Simulation summary

Crystal	Case	Method	Remark	Relative permittivity εr in the b direction from the D–E chord between ±1 MV/cm	Change in polarization along b on applying 1 MV/cm [μC cm⁻²]	Dielectric energy density at an applied field of 1 MV/cm in the b direction [J/cm³]
(Ga, Ta) co-doped anatase TiO2 (1 Ga_Ti + 1 Ta_Ti in 8 f.u.)	lowest-energy configuration in the search, zero-stress geometry, symmetry P-42m, a ≤ b along the parent anatase axes, single-domain crystal at constant strain, 0 K	LDA	the same calculation in r2SCAN+rVV10 missed its lab check	42.7	3.69	1.84